Computed values

SrLi2SiS4 (space group I-42m) was studied in DFT (r2SCAN), where its electronic permittivity by r2SCAN equals 4.30.